HSE06 on r2SCAN geometries predicts that a Zn atom (neighbours O at 2.00, 2.05, 2.05 and 2.06 Å; nearest metal Zn at 2.59 Å; 2.32 Å from the defect) at an O vacancy (charge +1; the missing O was bonded to 2 In and 2 Zn; nearest metals Zn at 1.8 Å, Zn at 2.3 Å, In at 2.4 Å, In at 2.6 Å and Zn at 2.8 Å) in a-In-Zn-O (cation ratio In:Zn = 1:3) (remark: not checked against measurements; a learned potential made the glass; it may ionize in a larger cell; the isotropic part lacks core polarization; this form is never the stable one in HSE06) has an isotropic ⁶⁷Zn hyperfine coupling constant of 100 MHz, a ⁶⁷Zn HFC tensor principal value of least magnitude of 92.0 MHz, a ⁶⁷Zn hyperfine principal value (intermediate in magnitude) of 97.0 MHz and a principal ⁶⁷Zn hyperfine coupling constant of largest magnitude of 110 MHz.
HSE06 gives a vacancy of B beside a vacancy of N in free-standing monolayer h-BN a q at E_F = E_VBM + E_g/2 of 0.00 e, a q_max (stable charge states) of 0.00 e and a stable charge state, min. of -1 e.
B2GP-PLYP-D3(BJ)//ωB97X-D3(BJ) gives the gas-phase dissociative ionization e⁻ + n-C5H12 → CH3CH2CH2CH2CH2⁺ (rearranged) + H + 2 e⁻ (parent molecule: pentane) (remark: this method's mean absolute error is over its lab check's limit) a thermochemical threshold E_th(0 K) of 11.12 eV.
HSE06 on r2SCAN geometries gives an excess Zn atom in non-crystalline MgAl2O4 (E_F − E_VBM = E_g/2) (remark: not checked against measurements; a learned potential made the glass) a charge state with the lowest formation energy of 2 e.
PBE0-D3(BJ)/SMD//B3LYP-D4 gives the aqueous oxidation of the Si-Ge bond of SiF3-GeH3 (a cluster model of SiGe) by H2O2 (3 further explicit waters, etchant at 1 mol/L, multistep oxidation) (remark: this method missed its lab check; the change with temperature is unreliable; ωB97M-V's barriers for Ge and SiGe are far above those from measured etch rates) a per-bond log10 TST rate (rate in s⁻¹) for 1 M etchant at T = 80 °C of 4.4.
ωB97M-V//PBE0-D3(BJ) gives the gas-phase reaction SiBr3CH3 → SiBr2CH2 + HBr (remark: this method missed its lab check on main-group barriers) an activation enthalpy ΔH‡ at 298 K, one step of 333.1 kJ/mol.
RPBE//rev-vdW-DF2 predicts that the reaction Mo((CH3)3CN)2(N(CH3)2)2(NH2)* → Mo((CH3)3CN)2(N(CH3)2)2* + NH2* on Mo/N-terminated β-Mo2N(001) (remark: this method puts whole depositions too far uphill) has a reaction energy E_rxn, non-interacting separate adsorbates of -1.03 eV.
HSE06 on r2SCAN geometries gives an O atom (neighbours In at 2.10 Å (which has 4 O), In at 2.12 Å (5 O), In at 2.16 Å (5 O); 2.36 Å from the defect) at interstitial H (charge 0; as H on metal; nearest metals In at 2.3 Å, Ga at 3.1 Å, In at 3.1 Å, Zn at 3.2 Å and In at 3.2 Å) in amorphous InGaZnO4 of low density (5.24 g/cm³) (remark: a learned potential made the glass; this form is never the stable one in HSE06) an integrated s spin density within the atom's PAW sphere of 0.003 electrons and a p-orbital spin population in the atom's PAW sphere of 0.050 electrons.
transition-state theory on rev-vdW-DF2//r2SCAN+rVV10 (no better than guessing on published processes) gives the initial uptake of tricarbonyl(trimethylenemethane)ruthenium after the inhibitor aniline (100 Pa; a full layer wherever it stays) on Cu2O(100) with 5.6 bridging OH per nm² (a model of copper's native oxide) versus amorphous SiO2 with 4.1 OH per nm² (precursor at 10 Pa) (remark: this method missed its lab check on sticking probabilities; first steps on ideal surfaces, not a film's selectivity; one patch of a glass that a learned potential made; the reference surface relaxed to a lower form; the slab has a lower form; this approach missed its lab check on selectivity; uptake on oxidised Cu may be too low) a log10 of the uptake rate on oxidised Cu over that on SiO2 at 150 °C of -42.7.
ωB97M-V/SMD//B3LYP-D4 gives the intermediate in the aqueous cleavage of the Y-O bond of Y(OH)2(H2O)-OY(OH)2(H2O) (a cluster model of Y2O3) by F⁻ (3 further explicit waters, etchant at 1 mol/L, a path on which the metal first binds the new group; at this point: with the bond whole and a new group other than water on the metal) a Wiberg bond order (WBO) of the yttrium–oxygen bond to the leaving group of 0.40, an IAO charge on the central Y atom of 1.37 e, an IAO atomic charge on the departing O atom of -0.86 e and a Wiberg index of the Y–F bond just formed of 0.58.
optB88-vdW//rev-vdW-DF2 predicts that c-CH2CH2CH2CH2CH2 on Al3Sc(111) with mixed Al/Sc termination (remark: the same calculation in rev-vdW-DF2 missed its lab check on binding energies) has a harmonic Gibbs free energy of adsorption at 10 Pa and 200 °C of 0.67 eV, a harmonic Gibbs free energy of adsorption at 10 Pa and 300 °C of 0.91 eV and a harmonic Gibbs free energy of adsorption at 10 Pa and 400 °C of 1.15 eV.
r2SCAN+rVV10 predicts that tetragonal (P42/nmc) ZrO2 with N on 3.12% of the anion sites and compensating vacancies on 1.56% of the O sites (clamped to the polar phase's (111) plane at 0% biaxial strain, in its own lowest orientation, Zr32O61N2 cell) has an average dynamical charge of Zr, Born (transverse) of 5.42 e, an average dynamical charge of O, Born (transverse) of -2.73 e and an average dynamical charge of N, Born (transverse) of -3.36 e.
transition-state theory on rev-vdW-DF2//r2SCAN+rVV10 predicts that dicarbonyl(methylcyclopentadienyl)(nitrosyl)molybdenum adsorbed on a full inhibitor layer of acetylacetone (enol) (bound by Hacac + OH* → C5H7O2* + H2O; 3.6 per nm²), less one molecule per cell, on a-Al2O3 (7.2 OH/nm²) (1.11 nm² of surface per supercell) (remark: not checked against measurements; one patch of a glass that a learned potential made; the slab has a lower form; with estimated vibrations) has a log10 of the molecular desorption rate constant in s⁻¹ at 150 °C of 12.3.
r2SCAN gives Pt solute at the (10-12)[1-210] symmetrical tilt grain boundary in hcp Ru (substituted for the most compressed Ru atom, one solute atom per 0.69 nm² of grain boundary) (remark: this method missed its lab check) an energy change on moving the solute from a substitutional site in bulk Ru to the segregation site of 0.10 eV.
r2SCAN predicts that B-doped Si3Ge (P-4m2, 6.25% of Ge sites substituted, 7.5×10²⁰ cm⁻³) (ordered alloy, neutral dopants in a periodic supercell, undoped r2SCAN lattice parameters) (remark: not checked against measurements) has a mean stress-free linear lattice strain of -0.525 %, a relative c-axis expansion expected on cell optimization of -0.514 %, a strain ⊥ c expected on cell optimisation of -0.531 %, a linear lattice strain per unit dopant concentration of -6.97 Å3 and a computed shift in band-gap energy when only the dopants' lattice strain is included of -0.036 eV.
HSE06 ΔSCF on r2SCAN+rVV10 geometries gives a surface Al atom (bonded to 3 N, and to Ru of the adsorbate; 0.2 Å below the adsorbate-free surface's top heavy atom; one of 2 alike) beside intact adsorbed RuCp2 on clean AlN(10-10) slab (θ = 1.08 nm⁻²) (remark: its lab check passed, but had no case like this; partly dissociated, with a bond stretched by over 18%) an Al 2p3/2 binding energy shift relative to the substrate peak of 0.84 eV.
HSE06 predicts that polar orthorhombic (Pca21) Hf0.25Zr0.75O2 with Ge on 3.12% of the cation sites (stress-free, one quasi-random Zr24Hf7GeO64 cell) (remark: not checked against measurements) has a unit-cell parameter a of 5.278 Å, a b-axis lattice constant of 5.041 Å and a cell length c of 5.072 Å.
r2SCAN gives an O atom (bonded to 1 In and 2 Zn at 1.90 to 2.16 Å) in In-Ga-Zn oxide (amorphous, 3:1:2 metal atomic ratio) (defect-free quenched configuration #4) (remark: such values missed their lab check; a learned potential made the glass) a C_Q(¹⁷O) of 3.06 MHz and an electric-field-gradient (EFG) asymmetry η of 0.30.
r2SCAN+rVV10 gives Mo_3 on TiN(111) with the next N plane completely substituted by O (no chemical reaction with the support) (remark: this method missed its lab check; an idealized termination) an energy of the heaped or upright form less the flat-lying form of 0.15 eV.
r2SCAN+rVV10 gives Si(100)-(2×1) passivated with one H per dimer atom, in which 6.8 H/nm² have been swapped for Br (periodic surface cell, 1.18 nm² in area) (remark: from a provisional projection) a pre-modification mean ICOHP of the Si-Si back bonds that survive, at surface Si that becomes bonded to 1 added Br of -5.35 eV and a mean ICOHP of remaining silicon–silicon back bonds after the modification at surface Si attached to 1 added Br of -5.28 eV.
CCSD(T)//ωB97X-D3(BJ) gives the gas-phase dissociative ionization e⁻ + B(vinyl)Cl2 → B(vinyl)Cl⁺ + Cl + 2 e⁻ (remark: not checked against measurements) a thermochemical threshold E_th(0 K) of 11.88 eV.
HISS gives the N_O defect in a-In-Ga-Zn-O with a cation ratio of In:Ga:Zn = 1:1:2 (on a host O site, original nearest neighbours Ga (1.80 Å), Ga (1.88 Å) and Zn (1.96 Å)) (remark: a learned potential made the glass; not checked against measurements, and a related check on crystals missed; a single hole may be bound too weakly; one site in one model) a (0/+1) thermodynamic transition level below the conduction band edge of 2.16 eV, a (−1/0) thermodynamic transition level below the conduction band edge of 1.22 eV, a (0/+1) thermodynamic transition level above the valence band edge of 1.31 eV and a (−1/0) thermodynamic transition level above the valence band edge of 2.25 eV.
LC-ωPBE-D3(BJ)/SMD//B3LYP-D4 predicts that the aqueous cleavage of the Si-N bond of Si(NHSiH3)2F-NHSiH3 (a cluster model of silicon nitride) by water (helped by NH4⁺) (microsolvated by 3 extra waters, 1 mol/L etchant, associative route) (remark: this method missed its lab check) has a ΔG for forming the fifth intermediate, an adduct, from the separate reactants at 25 °C of 18.0 kJ/mol, a ΔG(isolated reactants → Si–N cleavage TS4) at 25 °C of 28.6 kJ/mol and a Gibbs free energy of the product complex relative to the separated reactants at 25 °C of -10.7 kJ/mol.
rev-vdW-DF2 gives the elementary reaction Ta(CH3C(CH2)CH3)Cl4* → TaCl4* + CH3C(CH2)CH3* on the Al termination of Al3Ta(110) (remark: this method puts whole depositions too far uphill; the program warned about an electronic state) a reaction energy E_rxn, non-interacting separate adsorbates of -0.88 eV.
LDA gives Bi-doped anatase TiO2 with 2 Bi substituting for Ti and 1 oxygen vacancy per 12 formula units (lowest in energy of the arrangements tried, cell shape and volume relaxed) (remark: the same calculation in r2SCAN+rVV10 missed its lab check; the rutile cell is partly reconstructed; the rutile cell can't hold a distortion that may lower it; the anatase cell is partly reconstructed; these methods wrongly put other TiO2 phases below rutile) a ΔE vs. rutile of -70.7 meV per formula unit.
PBE0-D3(BJ)/SMD//B3LYP-D4 gives Ga–Sb bond cleavage in Ga(OH)2(H2O)-SbH2 (a cluster model of GaSb) by HF in aqueous solution (3 additional explicit H₂O, etchant at 1 mol L⁻¹, path starting with binding of the new group at the metal center) (remark: this method missed its lab check; the change with temperature is unreliable; the metal has fewer neighbors than in many solids, so may react far more easily than its film; the metal may hold too few waters; ωB97M-V's barriers on metals are below measured ones) a per-bond log10 TST rate (rate in s⁻¹) for 1 M etchant at T = 80 °C of -3.1.
harmonic transition-state theory on optB88-vdW//rev-vdW-DF2 predicts that scission of surface-bound CHCCH into surface-bound CHC and CH on the Ni/Si termination of NiSi(111) (remark: the same calculation in rev-vdW-DF2 missed its lab check on barriers; the barrier may be too low, as DFT didn't follow the whole path) has a log10(k_1/s⁻¹), forward step, T = 200 °C of -6.3, a log10(k_1/s⁻¹), forward step, T = 300 °C of -2.9, a log10(k_1/s⁻¹), forward step, T = 400 °C of -0.5 and a log10 of the site-normalized backward rate constant in s⁻¹ at unit coverages, 300 °C of 2.4.
rev-vdW-DF2//r2SCAN+rVV10 gives the reaction O-[C4H12NSi]* + Ta(NMe2)5 → O-Ta(NMe2)4* + [C4H12NSi]NMe2 (Ta(NMe2)5 = pentakis(dimethylamido)tantalum) at a full inhibitor layer of bis(dimethylamino)dimethylsilane (bound by SiMe2(NMe2)2 + H* → SiC4H12N* + C2H7N; 0.7 per nm²) on methylated amorphous SiO2 (a model of SiOCH), with 2.8 Si-CH3 and 1.4 OH per nm² (1.45 nm² cell) (remark: not checked against measurements; a higher saddle may lie on the way; from a constrained structure, not a true saddle; one patch of a glass that a learned potential made; the slab may have a lower form) a transition-state level, with the zero of energy at the separated reactants of 2.38 eV and an energy barrier with respect to the adsorbed state of 3.04 eV.
optB88-vdW//rev-vdW-DF2 predicts that the reaction AlH2I* → AlH2* + I* on Al-terminated θ-CuAl2(001) (remark: the same calculation in rev-vdW-DF2 missed its lab check) has a transition-state energy relative to the adsorbed reactant of 0.01 eV and a transition-state energy relative to the gas-phase reactant of -1.88 eV.
HSE06-D3//r2SCAN+rVV10 predicts that ZnEt2 adsorbed on aminated monoclinic HfO2(001), with 3.8 bridging NH2 and 3.8 bridging OH per nm² (non-dissociative adsorption, θ = 0.95 nm⁻²) (remark: not checked against measurements; the surface is metastable, as it has a lower form) has a binding energy to the surface (negative if bound) of -1.18 eV.
HSE06 ΔSCF on r2SCAN+rVV10 geometries gives a surface O atom (bonded to H and 3 Zn; level with the adsorbate-free surface's top heavy atom) beside the adsorbed product of the step OH* + EtSH → SEt* + H2O on hydroxylated (0001) slab of wurtzite ZnO (bridging OH: 5.6 nm⁻²) (θ = 0.92 nm⁻²) (remark: its lab check passed, but had no case like this; the slab has an unscreened polarization field; the slab's own field lowers the top's lines by roughly 0.2 eV against the substrate's; the product may have lower forms) a BE(O 1s) relative to E_vac of the surface prior to adsorption (single-line experimental calibration) of 534.41 eV and an O 1s binding energy shift relative to the substrate peak of 1.29 eV.
ωB97M-V//ωB97X-D3(BJ) gives the gas-phase ion-pair formation e⁻ + TaCl4(acac) → TaCl4⁺ + acac⁻ + e⁻ (acac: acetylacetonato) (remark: not checked against measurements) a thermochemical threshold E_th(0 K) of 8.79 eV.